{"formula": "Na₂HgO₂", "sg": "I4/mmm", "xc": "AFQMC on cohesion (with the RPA's size correction)", "cohesive energy by AFQMC [eV per atom]": 2.84, "share of the cohesive energy that comes from correlation [%]": 56}
{"formula": "Be2PN3", "sg": "Cmc21", "xc": "AFQMC on cohesion (with the RPA's size correction)", "cohesive energy by AFQMC [eV per atom]": 5.37, "share of the cohesive energy that comes from correlation [%]": 37}